First-principles data

Q: What does DFT (PBEsol) give for YMgCo₂Ni₂ (Imm2)?
A: The bulk modulus is 137 GPa.

Q: What does r2SCAN, against HSE06's band edges give for Bi-site Pb (Pb_Bi) in Bi₂(SeO₃)₂(SeO₄) (C2/c)?
A: The defect's deepest level, from the nearer band edge is 1.22 eV and the defect's acceptor level, above the valence-band top is 1.22 eV.

Q: What does r2SCAN meta-GGA give for a neutral Bi vacancy (V_Bi) in BiGaO₃ (R3c) (Bi-rich)?
A: The formation energy is 6.49 eV.

Q: What does G₀W₀@r2SCAN give for Be₂GeSiN₄ (Pmn2₁) (start: r²SCAN)?
A: The least direct gap by G0W0 from r2SCAN is 6.55 eV and the excess of the least direct gap over the band gap by G0W0 from r2SCAN is 0.00 eV.

Task: estimate the OFR2 result for Ti₄N₃ (R3̄m).
Answer: density 5.25 g/cm³ and states at Fermi level 0.55 per eV per atom

Q: What does r2SCAN meta-GGA give for a neutral Au vacancy in Au2CdIn2 (P63/mmc)?
A: The change of the net moment by a vacancy is 0.00 μB.

Task: estimate the r2SCAN meta-GGA result for ThHfN₂ (R3̄m).
Answer: formation energy -1.81 eV/atom

Task: estimate the the study of a defect (r2SCAN, against HSE06's band edges) result for W-site Ti (Ti_W) in cation-ordered wurtzite Zn₃WN₄.
Answer: defect's formation energy in mid-gap, under the growth that favours it 2.58 eV and defect's formation energy in mid-gap on its cheapest site, under the growth that favours it 2.58 eV

Q: What does r2SCAN+rVV10 give for TmAgTe₂ (P3̄m1)?
A: The formation energy is -1.05 eV/atom.

Task: estimate the r2SCAN+rVV10 result for the (310) face of CsCl-type thallium monoiodide.
Answer: surface energy 0.30 J/m2

Q: What does r2SCAN meta-GGA give for Cu₂PS₄ (I4̄)?
A: The net magnetic moment is 0.12 μB/atom.

Q: What does HSE06 hybrid DFT give for Li2SrGeTe4 (I-42m)?
A: The computed band gap is 0.74 eV.

When ScP (Fm-3m) is measured, the band gap is 1.1 eV (p to d gap).
Q: What does r2SCAN+rVV10 give for rock-salt scandium monophosphide?
A: The computed band gap is 0.00 eV.

Q: What does the study of adsorption in HSE06 (starting from r2SCAN's structures) give for the (110) face of double perovskite barium indium tantalate?
A: The adsorption energy of H by HSE06 is -1.173 eV.

Q: What does r2SCAN meta-GGA give for BaPtSb (P6̄m2)?
A: The formation energy is -1.09 eV/atom.

Task: estimate the r2SCAN+rVV10 result for ZrNbN₂ (P4/mmm).
Answer: formation energy -1.59 eV/atom